| Formula | Symmetry | Case | Method | Remark | Electron effective mass m* [m_0] |
|---|---|---|---|---|---|
| triclinic C14H16N2O6 | P-1 | under 4 GPa | rVV10 | doubtful | 3.09 |